{"compound": "antipolar orthorhombic HfO2 (space group Pbca) doped with La on 12.5% of cation sites and compensating vacancies on 3.12% of O sites, dopants filling successive adjacent cation planes stacked along the polar-phase c axis", "system": "Hf28La4O62 supercell, cell shape and volume relaxed to zero stress", "method": "r2SCAN+rVV10", "remark": "not checked against measurements", "min(a_pc, b_pc, c_pc) [angstrom]": 5.082, "pseudocubic lattice parameter b_pc, with a_pc ≤ b_pc ≤ c_pc [angstrom]": 5.147, "longest cell edge in the pseudocubic setting [angstrom]": 5.243}
{"compound": "Mg-doped monoclinic HfO2 (P21/c) with 3.12% of cation sites doped, charge-compensating O vacancies on 1.56% of O sites and uncompensated O vacancies on a further 1.56%", "system": "fully relaxed, single Hf31MgO62 SQS", "method": "r2SCAN+rVV10", "remark": "not checked against measurements", "min(a_pc, b_pc, c_pc) [angstrom]": 5.093, "pseudocubic lattice parameter b_pc, with a_pc ≤ b_pc ≤ c_pc [angstrom]": 5.170, "longest cell edge in the pseudocubic setting [angstrom]": 5.256}
{"compound": "antipolar orthorhombic (Pbca) HfO2 co-doped with 6.25 cat.% Ba and 6.25 cat.% W", "system": "fully relaxed, single Hf28Ba2W2O64 SQS", "method": "r2SCAN+rVV10", "remark": "not checked against measurements", "min(a_pc, b_pc, c_pc) [angstrom]": 5.048, "pseudocubic lattice parameter b_pc, with a_pc ≤ b_pc ≤ c_pc [angstrom]": 5.099, "longest cell edge in the pseudocubic setting [angstrom]": 5.243}
{"compound": "N-doped antipolar Pbca ZrO2 (3.12% of anion sites) with charge-compensating vacancies on 1.56% of the O sites", "system": "Zr32O61N2 supercell in its lowest-energy orientation, clamped to the 0% biaxially strained (001) plane of the polar phase", "method": "LDA", "remark": "not checked against measurements", "min(a_pc, b_pc, c_pc) [angstrom]": 5.020, "pseudocubic lattice parameter b_pc, with a_pc ≤ b_pc ≤ c_pc [angstrom]": 5.042, "longest cell edge in the pseudocubic setting [angstrom]": 5.208}